At the MACE-MPA-0 (machine-learned potential) level, NiVO4 (No. 12) shows a bulk modulus of 97 GPa.